{"compound": "Suzuki-type MgLi6Cl8", "space_group": "Fm-3m", "system": "neutral vacancy on the chlorine sublattice (5-fold site), calculated in a cell of 30 atoms", "method": "DFT-PBEsol", "average outward movement of the atoms coordinating the defect site [Å]": -0.006, "largest host-atom relaxation distance [Å]": 0.154}
{"compound": "tetragonal RhIr3", "space_group": "I4/mmm", "system": "neutral vacancy on the rhodium sublattice, calculated in a cell of 32 atoms", "method": "DFT-PBEsol", "average outward movement of the atoms coordinating the defect site [Å]": -0.019, "largest host-atom relaxation distance [Å]": 0.025}
{"compound": "cubic perovskite MgRbF3", "system": "neutral vacancy on the magnesium sublattice, calculated in a cell of 35 atoms", "method": "DFT-PBE", "average outward movement of the atoms coordinating the defect site [Å]": 0.257, "largest host-atom relaxation distance [Å]": 0.258}
{"compound": "trigonal ordered MoSe0.5Te1.5", "space_group": "P3m1", "system": "neutral antisite selenium on the molybdenum sublattice (next to 3 Se and 3 Te), calculated in a cell of 24 atoms", "method": "rev-vdW-DF2", "average outward movement of the atoms coordinating the defect site [Å]": 0.177, "largest host-atom relaxation distance [Å]": 0.251}